low-density amorphous InGaZnO4 (5.24 g/cm³), O atom (bonded to 3 In; 3.45 Å from the defect) at an O vacancy holding one H (charge -1; as H on metal; the missing O was bonded to 1 In and 2 Zn; nearest metals Zn at 1.9 Å, In at 2.4 Å, Zn at 2.8 Å, Ga at 3.2 Å and Ga at 3.4 Å) by LAK on r²SCAN geometries (remark: such values missed their lab check; a learned potential made the glass; metals trap two of the electrons, and in HSE06 such forms are almost never as stable as charge +1) => oxygen-17 quadrupolar coupling C_Q 4.44 MHz